Calculated properties

the reaction Ni(dmap)* → Ni(CH3N(CH2)CH2CH(CH3)O)* + H* on Ni-terminated δ-Ni2Si(100) (axes b < a < c), dmap: 1-dimethylamino-2-propoxide by rev-vdW-DF2 (remark: this method missed its lab check; the barrier may be too low, as DFT didn't follow the whole path) -> activation energy from the adsorbed reactant 1.14 eV
elementary step cyclo[C(CHCH2)CHCHCHCHCH]* → cyclo[C(CHCH)CHCHCHCHCH]* + H* on the Ru(10-15) surface by r²SCAN+rVV10//rev-vdW-DF2 (remark: the same calculation in rev-vdW-DF2 missed its lab check) -> activation energy from the adsorbed reactant 0.56 eV, transition-state level on the energy profile, with the gas-phase reactant as zero -3.86 eV